First-principles data

formula  symmetry  method  result
orthorhombic Si4Se  Cmcm  r²SCAN+rVV10  net spin moment 0.00 μB per atom
monoclinic ThHf2O6  C2/m  r2SCAN meta-GGA  density ρ 8.69 g cm⁻³; decomposition energy (negative if stable) 62 meV/atom; cohesive energy 7.84 eV atom⁻¹